DFT results

r2SCAN+rVV10 gives the band of the O-H stretch of weakly hydrogen-bonded OH bonded to Si (3 modes per cell) at the reacting site before the step O-H* + Hf(OMe)4 → O-Hf(OMe)3* + MeOH on α-cristobalite SiO2(101) with 4.9 single silanols per nm² (1.6 nm² cell) (remark: such values missed their lab check in r2SCAN+rVV10) an ω_harm (intensity-weighted mean) of 3696 cm-1 and a harmonic wavenumber after deuteration (H → D) of 2692 cm-1.
r2SCAN+rVV10 gives the band of the twist of BH2 bonded to two Si (one mode per cell) at the reacting site after the step BH3(g) + H* → BH2* + H2(g) (at a surface Si atom) on H-passivated Si(001)-2×1 (2.4 nm² surface cell) (remark: the product may have lower forms) a harmonic frequency ω of 678 cm-1 and a harmonic wavenumber after deuteration (H → D) of 505 cm-1.
RPBE at r2SCAN's lattice gives C on Si's site next to Mg on Si's site in β-Si3N4 (space group P63/m) (charge -2, C1 symmetry, local vibrational mode: the 2nd highest of 3 found about its light atoms) (remark: further local modes may be missing) a harmonic frequency ω of 1187 cm-1.
rev-vdW-DF2 predicts that the band of the skeletal bend at OH bonded to two Hf (mixed with the antisymmetric Hf-O stretch of OH bonded to two Hf; bend of OH bonded to two Hf; one mode per cell) at the reacting site before the step O-H* + HfCl4 → O-HfCl3* + HCl on hydroxylated monoclinic HfO2(001) slab carrying 7.6 bridging OH groups per square nanometer (1.1 nm² surface cell) (remark: such values missed their lab check in r2SCAN+rVV10; less sure, as it couples to atoms that were held) has a harmonic frequency ω of 510 cm-1.
r2SCAN gives a nearest-neighbor Ga_Al–C_O pair in alpha-Al2O3 (space group R-3c) (charge +2, C1 symmetry, local vibrational mode: the only one) (remark: its lab check passed, but had no case like this) a harmonic frequency ω of 936 cm-1, a harmonic wavenumber ν̃ with the defect's carbon-12 atom replaced by carbon-13 of 911 cm-1 and a harmonic LVM frequency with one ¹⁶O located 1.52 Å from the defect C replaced by ¹⁸O of 931 cm-1.
r2SCAN gives a nearest-neighbor N_i–P_C pair in 4H-SiC (4H polytype, charge 0, C1 symmetry, local vibrational mode: the highest of 2 found about its light atoms, an asymmetric C-N-Si stretch) a harmonic frequency ω of 1301 cm-1, a harmonic vibrational frequency with the defect's ¹⁴N replaced by ¹⁵N of 1273 cm-1 and a harmonic vibrational frequency with carbon-13 substituted for carbon-12 at a neighbouring site 1.43 Å from the defect's nitrogen atom of 1288 cm-1.